Computed values

DD-PBE0 on HSE06 geometries gives a Ta_{Ge} center in diamond-cubic germanium (Fd-3m, #227) (lattice fixed at experiment, -1 charge state, S = 1, symmetry close to Td) a total spin population on the Ge atoms of 0.69 electrons and a total spin population on the Ta atoms of 1.31 electrons.
HSE06 gives a Tc_{Si} center in zinc blende SiGe (an ordered alloy, charge 0, spin 1/2, about D2d symmetry) a total spin population on the Ge atoms of -0.12 electrons, a total spin population on the Si atoms of 0.04 electrons and a total spin population on the Tc atoms of 1.08 electrons.
HSE06 gives K_{i}-Ge_{Si} in quartz (silicon(IV) oxide) (P3221, #154) (spin-1/2 center with charge 0 and roughly C1 symmetry) (remark: this charge is never the stable one) a total spin population on the Ge atoms of 0.50 electrons, a total spin population on the K atoms of 0.00 electrons, a total spin population on the O atoms of 0.48 electrons and a total spin population on the Si atoms of 0.01 electrons.
PBEsol on HSE06 geometries predicts that V_{O}-Si_{Ge} in argutite (germanium(IV) oxide) (spin-1/2 center with charge +1 and roughly C_2v symmetry) (remark: this charge is never the stable one) has a total spin population on the Ge atoms of 0.48 electrons, a total spin population on the O atoms of 0.49 electrons and a total spin population on the Si atoms of 0.03 electrons.